At the r2SCAN+U level, LiVCl₃ [No. 12] shows an electron mass (along [101]) of 1.9 m_e and an electron mass (along b) of 12 m_e.

According to r²SCAN, ZrCo₂Al₅ [No. 139] has a shear modulus of 99.5 GPa, a Young's modulus of 239 GPa, a Poisson ratio of 0.20, a density of 4.99 g/cm³, a hydrostatic bulk modulus of 132 GPa and a universal anisotropy index of 0.19.

At the r2SCAN+U level, La2CuCoO6 [R-3] shows an effective density of valence states at 300 K of 5.9e+19 per cm³, a distance to the next valence band of its spin of 0.03 eV and a distance to the valence top of the other spin of 0.12 eV.

At the r2SCAN+rVV10 level, Cs₂BeS₂ [No. 14] shows a field gradient Vzz (Be) of 0.98 ×10²¹ V/m², a field gradient's asymmetry (Be) of 0.36, a quadrupole coupling size (Be) of 1.25 MHz and a highest NQR line (Be) of 0.641 MHz.

At the r2SCAN+U level, BaCu₂(AsO₄)₂ [No. 2] shows a calculated least direct gap of 2.45 eV.

According to r²SCAN, Ca₂CrAl₃ [No. 194] has a field gradient Vzz (Ca) of 1.38 ×10²¹ V/m², a field gradient's asymmetry (Ca) of 0.19, a quadrupole coupling size (Ca) of 1.36 MHz, a highest NQR line (Ca) of 0.291 MHz, a field gradient Vzz (Cr) of -0.88 ×10²¹ V/m² and a field gradient's asymmetry (Cr) of 0.70.

According to r2SCAN shifted to the HSE06 gap, CsTc(SO₄)₂ [No. 147] has a refractive index at long wavelengths of 1.70, an electronic permittivity of 2.89, a refractive index at 589 nm of 1.74, a birefringence at long wavelengths of 0.035, a birefringence at 589 nm of 0.083 and an onset of direct absorption at 1 per μm of 2.40 eV.

According to r²SCAN, CoPd₂S₂ [No. 72] has a states at the Fermi level of 0.48 per eV per atom.

According to r²SCAN, Ca₄Ir [No. 141] (remark: metallic, and in good metals electrons carry most of the heat) has a bulk over shear modulus of 1.63, a longitudinal sound speed of 3.93 km/s, a transverse sound speed of 2.28 km/s, a mean sound speed of 2.53 km/s, a Debye temperature of 234 K and a minimum lattice thermal conductivity of 0.45 W/(m K).

At the r²SCAN level, RbK₂GdTa₂O₈ [No. 164] shows a mean electron mass of 0.54 m_e.

At the r²SCAN level, Sc₂PdCuAl₄ [No. 38] shows an elastic constant (C11) of 156 GPa, an elastic constant (C12) of 97.8 GPa, an elastic constant (C13) of 62.6 GPa, an elastic constant (C22) of 204 GPa, an elastic constant (C23) of 49.6 GPa and an elastic constant (C33) of 212 GPa.

At the r²SCAN level, Sr5Nb4O15 [P-3c1] shows a bulk modulus of 132 GPa.

At the r2SCAN+U level, Cu₂CoCrO₄ [No. 164] shows a distance to the next valence band of its spin of 0.00 eV.

At the r²SCAN level, LaY₃ [No. 194] shows a wavelength (dip in reflectance) of 670 nm and a reflectance (dip in reflectance) of 54 %.

At the r2SCAN+U level, K₂Cu(CO₃)₂ [No. 43] shows a site moments (Cu) of 0.69 μB.

At the r²SCAN level, Ca₃PtGa₃ [No. 12] shows a plasma frequency of 3.28 eV, a rms Fermi velocity of 3.94 ×10⁵ m/s, a resistivity times mean free path of 19.7 ×10⁻¹⁶ Ω m², a lowest plasma frequency of 2.00 eV, a highest plasma frequency of 4.60 eV and a resistivity times mean free path along best axis of 10.8 ×10⁻¹⁶ Ω m².

According to HSE06, Ca₄AgInN₂ [No. 38] has a calculated band gap with spin-orbit coupling of 0.00 eV.

According to r²SCAN, Sc₂Rh₂Ga₃Ge [No. 8] has a reflectance (450 nm) of 47 %, a reflectance (550 nm) of 44 %, a reflectance (633 nm) of 54 % and a reflectance (650 nm) of 55 %.

According to r²SCAN, MgZnIn [No. 194] has a quadrupole coupling size (In) of 263 MHz and a highest NQR line (In) of 43.8 MHz.

According to r²SCAN, Hf₅GaSn₃ [No. 193] has a permittivity at 633 nm (ε1) of 6.2 and a permittivity at 633 nm (ε2) of 19.

According to HSE06, Sr₂GaSbP [No. 11] has a calculated band gap of 0.00 eV.

According to r²SCAN, SrCaAl [No. 63] has a states at the Fermi level per eV per atom of its element (Sr 4d) of 0.65, a states at the Fermi level per eV per atom of its element (Ca 3d) of 0.43 and a states at the Fermi level per eV per atom of its element (Al 3p) of 0.69.

At the r2SCAN+rVV10 level, boron monoselenide (BSe) [No. 166] shows a mean electron mass of 0.35 m_e.

According to r²SCAN, ErPdAl [No. 62] has a states at the Fermi level of 0.40 per eV per atom.